DFT results

Cs2PbTeO6 (space group Fm-3m)
functional: r2SCAN+rVV10
volume: 15 Å³/atom